Simulation summary

Within PBE, the (110) surface of MgO (Fm-3m) (22.5 Å film) is found to have an electron affinity (EA) of 2.52 eV. When MgO (Fm-3m) is measured, the electron affinity is 1 eV.
Within PBE, the (11-20) face of rhombohedral Al₂PSb (R3m, no. 160) (12.4 Å slab) is found to have an electron affinity (EA) of 4.24 eV.
The (110) face of tetragonal Pb₂SSe (P4/mmm, no. 123) (12.0 Å slab) was studied in r2SCAN, where its electron affinity (EA) equals 3.16 eV.
Within PBEsol, the (11-20) surface of Mg2Zn3S3Se2 (R3m) (7.9 Å film) is found to have an electron affinity (EA) of 3.55 eV.
Within SCAN, the (110) surface of NaLiSe (F-43m) (13.8 Å film) (remark: doubtful: the cells may differ in a second way, such as a distortion that only some of them made, so their differences needn't come from the stated change) is found to have an electron affinity (EA) of 1.82 eV.
The (0001) face of trigonal SnO₂ (tin dioxide) (P3₂21, no. 154) (8.4 Å slab) was studied in r2SCAN, where its electron affinity (EA) equals 5.34 eV. As measured, SnO2 (P42/mnm) has an electron affinity of 4.8 eV.
The (010) face of orthorhombic Ta₂O₅ (tantalum pentoxide) (Cmmm, no. 65) (19.5 Å slab) was studied in PBEsol, where its electron affinity (EA) equals 4.72 eV. Experiment gives Ta2O5 (phase not stated) an electron affinity of 3.3 eV.
The (0001) surface of alpha-quartz GeO2 (P3221) (9.5 Å film) was studied in PBE, where its electron affinity (EA) equals 4.62 eV.
The (11-20) face of trigonal InAlAsSb (P3m1, no. 156) (6.5 Å slab) was studied in LDA, where its electron affinity (EA) equals 4.54 eV.
The (001) face of monoclinic AlPO₄ (aluminum phosphate) (P2₁, no. 4) (4.5 Å slab) was studied in PBEsol, where its electron affinity (EA) equals 2.80 eV.
A 2D slab of rhombohedral BiSbS₃ (R3m, no. 160) (thickness of 3 layers) was studied in LDA (remark: doubtful), where its electron affinity (EA) equals 5.57 eV.
The (11-20) face of rhombohedral MgSnAs₂ (R3m, no. 160) (8.6 Å slab) was studied in PBE, where its electron affinity (EA) equals 4.52 eV.
A sheet of WMoTe4 (Cm) (2 layers) was studied in rVV10 (remark: doubtful), where its electron affinity (EA) equals 3.98 eV.
Within r2SCAN, the (001) face of cubic PtSiS (P2₁3, no. 198) (11.7 Å slab) is found to have an electron affinity (EA) of 4.94 eV.
The (11-20) surface of CdZnSeTe (R3m) (8.6 Å film) was studied in PBEsol, where its electron affinity (EA) equals 3.97 eV.
Within PBEsol, the (010) face of δ-cesium lead iodide (Pnma, no. 62) (7.1 Å slab) is found to have an electron affinity (EA) of 3.38 eV.
Within PBE, a (110) film of BP (about 10 Å thick, with N for the outermost P) is found to have an electron affinity (EA) of 4.05 eV.
A 2D slab of monoclinic WSSe (Cm, no. 8) (thickness of 2 layers) was studied in LDA (remark: doubtful), where its electron affinity (EA) equals 4.31 eV.
Within PBE, the (100) face of tetragonal GeSiO₄ (P-42₁m, no. 113) (6.5 Å slab) is found to have an electron affinity (EA) of 5.55 eV.
Within LAK, the (110) surface of GeSe2 (I-42d) (15.0 Å film) is found to have an electron affinity (EA) of 4.59 eV.
Within r2SCAN, the (111) face of cubic Ba₂Si (dibarium silicide) (Fm-3m, no. 225) (4.6 Å slab) is found to have an electron affinity (EA) of 1.74 eV.
The (11-20) face of trigonal Mg₃ZnO₄ (P3m1, no. 156) (6.4 Å slab) was studied in LDA, where its electron affinity (EA) equals 3.33 eV.
The (010) face of monoclinic hafnium oxide (7.8 Å slab) was studied in PBE, where its electron affinity (EA) equals 2.00 eV. Experiment gives HfO2 (phase not stated) an electron affinity of 2.7 eV.
Within PBEsol, the (001) surface of Ge (P43212) (5.3 Å film, hydrogen-capped) is found to have an electron affinity (EA) of 3.38 eV.